DFT results

Within r2SCAN with HSE06's shift, amorphous B48Zn27Al25 oxide (remark: a learned potential made the glass) is found to have a calculated Tauc gap of 5.07 eV and a refractive index at 633 nm of 1.640.

Within r²SCAN, Si-B-O-N glass (cation ratio Si:B = 79:21, N/(N+O) = 0.43) (remark: a learned potential made the glass) is found to have a static dielectric constant of 5.26.